Calculated properties

At the PET-OMat-S (machine-learned potential) level, W substituting for Sc (site 2 of 2) in Sc6As5Te (C2/m) (1 in 18) shows an energy of substitution of 4.42 eV.
At the TM level, a neutral Pd vacancy (site 5 of 5) in Sc3Pd12Sn (P4/mmm, No. 123) (32-atom host supercell, chemical potentials taken from the elemental phases) (remark: doubtful: it includes the strain energy of another functional's geometry) shows a formation energy of 1.81 eV.
At the PBEsol level, a vanadium-on-Al substitution in ZnAl2O4 spinel (Fd-3m, No. 227) (1 in every 8 substituted) shows a net spin magnetisation per cell of 2 Bohr magnetons and a largest on-site spin moment of 1.585 Bohr magnetons.
At the PBEsol level, a (11-20) slab of Zr3NbN4 (R-3m, No. 166) (8.0 Å thick film) shows a surface energy σ of 2.84 J m⁻².
At the SCAN+rVV10 level, Ti2CO (I41/amd) shows a density of states within about 0.2 eV of the Fermi energy of 0.369 states/eV per atom.
At the HSE06 level, C substituting for N (4-fold site) in Hf4N5 (I4/m) (1 in 20) shows a density of states within about 0.4 eV of the Fermi energy of 0.144 states/eV per atom.
At the HSE06 level, neutral interstitial I in Cs2ThBr5I (I4mm, No. 107) (36 atoms/cell) shows a maximum atomic displacement in the host lattice of 0.892 Å.
At the r2SCAN level, a neutral Se vacancy (next to 2 Hf and 1 V) in a sheet of HfTiV2Se8 (36 atoms/cell) shows a density of states within about 0.4 eV of the Fermi energy of 0.311 states/eV per atom, a spin polarization near the Fermi level of 70.57 % and a largest on-site spin moment of 1.569 Bohr magnetons.
At the r²SCAN+SOC level, a (100) slab of MoPd2 (Cmcm, No. 63) (8.2 Å thick film) shows a WF of 4.97 eV.
According to MS-B86bl, a sheet of TaPtSe5 (Cmcm) (2 layers) has a density of states within about 0.2 eV of the Fermi energy of 0.218 states/eV per atom.
At the LDA level, a (0001) slab of Po (R-3m, No. 166) (12.6 Å thick film) (remark: doubtful) shows a density of states within about 0.2 eV of the Fermi energy of 1.030 states/eV per atom.
According to r2SCAN, a (100) slab of Pb4STe3 (C2/m, No. 12) (14.5 Å thick film) has a valence band maximum below the vacuum level of 5.37 eV.
At the PET-OMat-S (machine-learned potential) level, CaPd4In2Sn (R-3m, No. 166) shows a C44 of 14.65 GPa and a Poisson's ratio (Hill) of 0.383.
At the PBEsol level, W2Ni5Pt (P-4m2, No. 115) (large pair separation) (remark: doubtful: the average over energy may be far from the value at the Fermi level itself, and can even change the other way) shows a density of states within about 0.4 eV of the Fermi energy of 0.382 states/eV per atom.
According to r2SCAN, a neutral Ca vacancy (4-fold site) in Ca3Pd2 (R-3, No. 148) (30-atom cell, Ca-rich growth conditions) has a formation energy of 2.25 eV.
According to r2SCAN, PdPtBi2 (P-3m1, No. 164) has a density of states within about 0.4 eV of the Fermi energy of 0.457 states/eV per atom.
At the r²SCAN+SOC level, Ba2AuIn4Ge3 (C222, No. 21) shows a density of states within about 0.4 eV of the Fermi energy of 0.361 states/eV per atom.
According to PBEsol, a Pb-on-Mg substitution in CaMg2Pd9 (P4/mmm, No. 123) (1 in every 4 substituted) has an energy of substitution of 0.72 eV.
According to HSE06, an atomically thin sheet of Li2ReBr6 (P-31m, No. 162) (2L) (remark: not the ground state) has a conduction band minimum below the vacuum level of 4.72 eV.
According to HSE06, Hg3STe2 (I-4m2, No. 119) has a computed band gap Eg of 0.00 eV.
At the PBEsol level, an As-on-Si substitution in Y4SiPTe2 (P2/m, No. 10) (1 in every 4 substituted) shows an energy of substitution of -1.62 eV.
According to HSE06, Na2ScSbSe4 (P2/m, No. 10) has a computed band gap Eg of 1.82 eV.
According to r²SCAN+rVV10, Nb7WCo16 (P-43m, No. 215) has a density of states within about 0.4 eV of the Fermi energy of 1.447 states/eV per atom.
According to HSE06, the (11-20) surface of SnGe4Se4Te (R3m) (4.0 Å film) has a computed band gap Eg of 1.50 eV.
At the PBEsol level, a Cs-on-Ba substitution in baryte (BaSO4) (1 in every 8 substituted) shows a net spin magnetisation per cell of 1 Bohr magnetons and a largest on-site spin moment of 0.073 Bohr magnetons.
At the HSE06 level, MgAlGaO4 (Imma, No. 74) shows a computed band gap Eg of 5.81 eV.
According to r2SCAN, a (001) slab of rock-salt InSe (Fm-3m, No. 225) (11.6 Å thick film) has a mean nearest-neighbor separation of 2.877 Å, a distance between the top and bottom atomic planes of the slab of 9.037 Å and a minimum nearest-neighbour distance of 2.849 Å.
According to HSE06, a neutral C vacancy (site 2 of 3) in Si5C3 (P3m1, No. 156) (32 atoms/cell) has a density of states within about 0.4 eV of the Fermi energy of 0.083 states/eV per atom.
According to r²SCAN+D3(BJ)-ATM, a (110) slab of TiNbWAl (P4mm, No. 99) (9.2 Å thick film) has a computed band gap Eg of 0.00 eV.
According to HISS, a (010) slab of SrCa2In2Ge (Cmcm, No. 63) (5.8 Å thick film) has a computed band gap Eg of 0.00 eV.
According to r2SCAN, a neutral F vacancy (1-fold site) in ThTl2F6 (P-62m, No. 189) (27 atoms/cell) has an average outward displacement of the defect's nearest neighbors of 0.283 Å and a maximum atomic displacement in the host lattice of 0.377 Å.
At the BEEF-vdW level, a Ga-on-In substitution in Sr3InO (Pm-3m, No. 221) (1 in every 8 substituted) shows a density of states within about 0.4 eV of the Fermi energy of 0.653 states/eV per atom.